First-principles data

Within DFT-HSE06, Nb3VAu2 [C2/m] (remark: doubtful: it includes the strain energy of another functional's geometry) is found to have an energy relative to the Amm2 ordering of 0.620 meV per atom.
Within PBEsol+D3(BJ), In3GaP2As2 [C2, no. 5] (remark: doubtful: it includes the strain energy of another functional's geometry) is found to have an energy relative to the Amm2 ordering of 2.180 meV per atom.
Ni2BC [Cc, no. 9] was studied in OFR2 (remark: doubtful: it includes the strain energy of another functional's geometry), where its energy relative to the Amm2 ordering equals 23.15 meV per atom.
BaSrZr2O6 [Fm-3m, no. 225] was studied in DFT-PBEsol (remark: doubtful: the cells may differ in a second way, such as a distortion that only some of them made, so their differences needn't come from the stated change), where its energy relative to the Amm2 ordering equals 3.164 meV per atom.
Within DFT-HSE06, Cd3HgSeS3 [Ima2, no. 46] is found to have an energy relative to the Amm2 ordering of 3.482 meV per atom.
Within r2SCAN+D3(BJ)-ATM+SOC, W2Ru4IrPt [C2, no. 5] (C2-ordered) (remark: doubtful: it includes the strain energy of another functional's geometry) is found to have an energy relative to the Amm2 ordering of -2.784 meV per atom.
Within DFT (LDA), Sr2PdLiAs2 [Pmmn, no. 59] (remark: doubtful: it includes the strain energy of another functional's geometry) is found to have an energy relative to the Amm2 ordering of 12.32 meV per atom.
Y2FeCoGe4 [P1, no. 1] was studied in DFT-HSE06 (remark: doubtful: it includes the strain energy of another functional's geometry), where its energy relative to the Amm2 ordering equals -24.65 meV per atom.
KTlInF7 [Imma, no. 74] (ordered Imm2 structure with 0% unlike-atom pairs) was studied in DFT-PBEsol, where its energy relative to the Amm2 ordering equals -1.624 meV per atom.
Yb3Ag2HgGe3 [Ima2, no. 46] was studied in MS-PBEl (remark: doubtful: it includes the strain energy of another functional's geometry), where its energy relative to the Amm2 ordering equals 4.091 meV per atom.
Within BEEF-vdW, TaV3Ir2Co4 [Pmc21, no. 26] (remark: doubtful: it includes the strain energy of another functional's geometry) is found to have an energy relative to the Amm2 ordering of -13.02 meV per atom.
Within PET-OMat-S (machine-learned potential), PbSnTe2 [P1, no. 1] (remark: doubtful: it includes the strain energy of another functional's geometry) is found to have an energy relative to the Amm2 ordering of -1.419 meV per atom.
Within DFT-PBEsol, Cd2HgZnSe4 [Ima2] is found to have an energy relative to the Amm2 ordering of -1.412 meV per atom.
Co2RuNiCu3 [Fmm2] (I4mm order with 0% unlike pairs) was studied in DFT-r2SCAN (remark: doubtful), where its energy relative to the Amm2 ordering equals -11.60 meV per atom.
Sr3Pd3Ga2Sn [Imm2] was studied in mBEEF (remark: doubtful: it includes the strain energy of another functional's geometry), where its energy relative to the Amm2 ordering equals 5.580 meV per atom.
Ti3Ir2NiIn2Si [Amm2, no. 38] (ordered Pm structure with 30% unlike-atom pairs) was studied in SevenNet-0 (machine-learned potential) (remark: doubtful: a label or description may not fit the structure that was computed), where its energy relative to the Amm2 ordering equals 0.000 meV per atom.